Computed values

Q: What does LAK on r2SCAN geometries give for an O atom (bonded to 1 In and 2 Ga; to 1 In, 2 Ga and 1 Zn without the defect; 3.42 Å from the defect) at an O vacancy holding one H (charge +1; as H on metal; the missing O was bonded to 1 In, 1 Ga and 2 Zn; nearest metals Ga at 1.9 Å, In at 2.2 Å, Zn at 2.3 Å, Zn at 2.5 Å and Zn at 3.6 Å) in amorphous phase of InGaZnO4 (270 K/ps quench) (remark: such values missed their lab check; a learned potential made the glass; includes a lasting rearrangement of the glass)?
A: The C_Q(¹⁷O) is 4.54 MHz.